First-principles data

[RPBE//rev-vdW-DF2] splitting of surface-bound SiO into adsorbed oxygen and silicon atoms on Mo(111) (remark: not checked against measurements): ΔE of reaction with adsorbates at infinite separation = -0.20 eV
[RPBE//rev-vdW-DF2] reaction Ru(acac)* → Ru* + acac* on Ru(0001), acac: acetylacetonate (remark: this method puts whole depositions too far uphill): ΔE of reaction with adsorbates at infinite separation = 0.70 eV